Simulation summary

Task: estimate the r2SCAN result for MnN₄₈W₇Zr₂₄ (space group No. 8).
Answer: density 7.02 g/cm³, energy above competing phases 23 meV/atom and cohesive energy 6.70 eV/atom